At the rev-vdW-DF2 level, selenium dioxide (space group P4₂/mnm, No. 136) shows a density of states within about 0.2 eV of the Fermi level of 0.040 states/eV per atom, a shear modulus (Hill average) of 60.72 GPa, a Young's modulus (Hill average) of 162.0 GPa and a Poisson's ratio (Hill average) of 0.334. At the PBEsol level, Co₆In₂SnSb (space group P6̄m2, No. 187) shows a density of states within about 0.2 eV of the Fermi level of 1.447 states/eV per atom, a spin polarisation near the Fermi level of -56.56 % and a largest spin moment on one atom of 1.147 μB. At the r²SCAN level, InYZn (space group P6̄2m, No. 189) shows a density of states within about 0.2 eV of the Fermi level of 0.361 states/eV per atom. At the PBEsol level, MgCd (space group P4/mmm) shows a density of states within about 0.2 eV of the Fermi level of 0.334 states/eV per atom, a mean Fermi velocity of 12.41 10⁵ m/s, a shear modulus (Hill average) of 11.92 GPa, a Young's modulus (Hill average) of 33.12 GPa, an energy relative to the Pmma structure of 12.14 meV/atom and a Poisson's ratio (Hill average) of 0.390. According to PBEsol, Hf₄Al₃ (space group P6/mmm, No. 191) ((0001)-plane biaxial strain: +1.5%) has a density of states within about 0.2 eV of the Fermi level of 0.419 states/eV per atom, an energy relative to the unstrained cell of 7.094 meV/atom and a mean in-plane stress, positive in tension of 3.965 GPa. According to r²SCAN, Co₂TaAl (space group P4/mmm, No. 123) (at the lattice parameters of Ti₂TaAl) has a density of states within about 0.2 eV of the Fermi level of 0.391 states/eV per atom, a mean Fermi velocity of 3.830 10⁵ m/s, a spin polarisation near the Fermi level of 42.03 %, a shear modulus (Hill average) of 47.36 GPa, a Young's modulus (Hill average) of 103.2 GPa and an elastic constant C11 of 109.9 GPa. At the PBEsol level, CaCuFeGe₂ (space group I4̄m2, No. 119) ((001)-plane biaxial strain: -2.4%) (remark: not the ground state) shows a density of states within about 0.2 eV of the Fermi level of 0.718 states/eV per atom, a spin polarisation near the Fermi level of -27.26 %, a largest spin moment on one atom of 1.878 μB, an energy relative to the unstrained cell of 6.527 meV/atom and a mean in-plane stress, positive in tension of -2.680 GPa. At the r²SCAN level, Ti2Pb3 (space group Fdd2) shows a density of states within about 0.2 eV of the Fermi level of 0.766 states/eV per atom. According to MS1, Co2FePd (space group P4/nmm) has a density of states within about 0.2 eV of the Fermi level of 0.576 states/eV per atom, a spin polarisation near the Fermi level of -49.36 % and a largest spin moment on one atom of 2.783 μB. According to PBEsol, LaGa₆Al (space group P4/mmm, No. 123) (+1% uniaxial strain parallel to [110]) (remark: doubtful) has a density of states within about 0.2 eV of the Fermi level of 0.379 states/eV per atom and an energy relative to the unstrained cell of -0.313 meV/atom. At the HSE06 level, SrCaFeSnO₆ (space group F4̄3m, No. 216) shows a density of states within about 0.2 eV of the Fermi level of 0.103 states/eV per atom, a spin polarisation near the Fermi level of 100 % and a largest spin moment on one atom of 3.720 μB. According to PBEsol, A15 Zr₃Au (space group Pm3̄n, No. 223) has a density of states within about 0.2 eV of the Fermi level of 1.071 states/eV per atom.